First-principles data

With HISS, we obtain for the point defect H_i in zinc blende InP [F-43m, no. 216] (net spin 1 μB at charge 0 and 0 μB at charge -1, in a metastable form at charge 0) (remark: one charge is never the lowest (negative U); this method missed its lab check) a charge-state transition level (0/−) referenced to the VBM of 0.73 eV and a charge-state transition level (0/−) under the CBM of 1.00 eV.
Calculations on a free-standing (111) film of 8 cation layers cut from monoclinic (P21/c) Hf0.5Zr0.5O2 (Hf and Zr in alternate planes, bare) with r2SCAN+rVV10 (remark: not checked against measurements; the k-mesh can miss a band edge) yield an electron affinity from the bulk CBM, averaged over both surfaces of 3.04 eV.
With ωB97M-V/SMD//B3LYP-D4, we obtain for the reaction of H3O⁺(aq) with the SiO2 model cluster Si(OH)3-OSi(OH)F2 that hydrolyzes the Si–O bond (3 further explicit waters, etchant at 1 mol/L, associative path) (remark: this method missed its lab check; probably too high, as the hydronium must stay beside the bond) a reactant complex (RC) electronic energy relative to infinitely separated reactants of -51.1 kJ mol⁻¹, an electronic energy of TS1 (Si–O bond formation) relative to the isolated reactants of -14.9 kJ mol⁻¹, an electronic energy change from the separated reactants to the first intermediate (adduct) of -17.6 kJ mol⁻¹, a TS2 electronic energy (H transfer, vs. free reactants) of 20.0 kJ mol⁻¹, a ΔE_elec of INT2 (adduct) vs. separated reactants of 18.3 kJ mol⁻¹ and an electronic energy of transition state 3, where the silicon–oxygen bond breaks and hydrogen is transferred, relative to infinitely separated reactants of 22.2 kJ mol⁻¹.
Calculations on SiH3Cl adsorbed on Si-terminated NbSi2(10-12) with detailed balance with unit sticking on r2SCAN+rVV10//rev-vdW-DF2 (remark: the same calculation in rev-vdW-DF2 missed its lab check on binding energies; some starts fell apart, so it may be short-lived) yield a log10 k_des(200 °C) in s⁻¹ of 5.9, a log10 k_des(300 °C) in s⁻¹ of 7.7 and a log10 k_des(400 °C) in s⁻¹ of 9.0.